{"compound": "AgTe2", "space_group": "P21/c", "method": "r2SCAN+rVV10", "cell volume per atom [Å^3/atom]": 28}
{"compound": "half-Heusler NbIrSn", "method": "DFT (LDA)", "net magnetic moment μ [Bohr magnetons per atom]": 0.0}
{"compound": "Li2HfN2", "space_group": "P-3m1", "method": "DFT (r2SCAN)", "hole effective mass in the heaviest direction [m_e]": 3.23, "energy separation between the highest and second-highest valence bands at the VBM k-point [eV]": 0.00, "closest approach in energy of the next band to the lowest conduction band in the vicinity of the CBM [eV]": 2.62, "minimum energy spacing between the highest and second-highest valence bands near the band edge [eV]": 0.00}
{"compound": "Ba3HfO5", "space_group": "Pmm2", "method": "DFT (r2SCAN)", "computed VBM–CBM gap [eV]": 3.2}
{"compound": "Zn2BeH2F4", "space_group": "C2", "method": "DFT (r2SCAN)", "net magnetic moment μ [Bohr magnetons per atom]": 0.0}
{"compound": "CsGaO2", "space_group": "Cmc21", "method": "DFT (r2SCAN)", "electronic contribution to the dielectric constant": 2.81, "lowest zone-center optical phonon frequency [cm^-1]": -30, "frequency of the highest optical mode at the Γ point (LO–TO splitting included) [cm^-1]": 859}
{"compound": "PbSnSeS", "space_group": "P4/nmm", "method": "rev-vdW-DF2", "computed VBM–CBM gap [eV]": 0.0}
{"compound": "Na2NiTe2", "space_group": "Cmc21", "system": "gap: own, wavelength: 2000, thickness: 500", "method": "r2SCAN with independent particles and r2SCAN's gap", "independent-particle electronic dielectric constant": 9.74}
{"compound": "LaRhGeSi", "space_group": "Cmcm", "method": "linear response in PBEsol", "total EPC strength": 0.64}
{"compound": "Sr2MgMoN4", "space_group": "I-4", "method": "DFT (r2SCAN)", "cell volume per atom [Å^3/atom]": 16}
{"compound": "ZnTe2O5", "space_group": "Pbcn", "method": "r2SCAN with independent particles and HSE06's gap, at long wavelengths", "long-wavelength birefringence in the independent-particle approximation": 0.064, "static refractive index in the independent-particle approximation": 2.13}
{"compound": "TbGaSb2", "space_group": "C2221", "method": "r2SCAN+rVV10", "remark": "4f moments left out", "net magnetic moment μ [Bohr magnetons per atom]": 0.0}
{"compound": "H2O", "space_group": "Ibam", "method": "r2SCAN+rVV10", "crystallographic density Dx [g/cc]": 1.31, "cohesive energy of the solid [eV per atom]": 3.49, "lab value": "H2O (ice, P63/mmc): density = 0.93 g/cm³, cohesive energy = 977.22 kJ/mol, or 3.3761 eV per atom (270 K, enthalpy of atomisation from thermochemical data)"}
{"compound": "LiScIn2", "space_group": "P4/mmm", "method": "DFT-PBEsol", "crystallographic density Dx [g/cc]": 5.86, "DOS at the Fermi level [per eV per atom]": 0.52}
{"compound": "Mg3Hg2", "space_group": "P4/mbm", "method": "DFT (r2SCAN)", "net magnetic moment μ [Bohr magnetons per atom]": 0.0}
{"compound": "CaBiI", "space_group": "P4/nmm", "method": "r2SCAN+rVV10", "formation energy per atom [eV per atom]": -1.2}